cubic SrLa₇ (Fm-3m, No. 225)
functional: r²SCAN
DOS at EF: 1.33 per eV per atom